Calculations on the (100) surface of Mg8Bi [I4/mmm] (14.6 Å film) with DFT-PBEsol yield a surface energy σ of 0.75 J m⁻².
With HSEsol, we obtain for the (10-10) facet of ScOsGe [#189] (18.0 Å thick film) (remark: doubtful: it includes the strain energy of another functional's geometry) a surface energy σ of 2.54 J m⁻².